{"formula": "Al1 Cu1 Pt1", "sg": "F4̄3m, #216", "xc": "PET-OMat-S (machine-learned potential)", "elastic stiffness coefficient c11 [GPa]": 127.9, "elastic stiffness coefficient c12 [GPa]": 138.0, "elastic stiffness coefficient c44 [GPa]": -17.19}